Sc6TaO12 in R-3 / MACE-MPA-0 (machine-learned potential) / volume 11.8 Å³ per atom
ReRh₃As₄ in Pm / hybrid DFT (HSE06) / density of states within about 0.2 eV of the Fermi level 0.391 states/eV per atom
ZnIrCa₂C in P4/mmm / DFT (PBEsol) / energy of formation -0.24 eV per atom
Nb2CoSi3 in Cmmm / DFT (r2SCAN) / density of states within about 0.2 eV of the Fermi level 0.549 states/eV per atom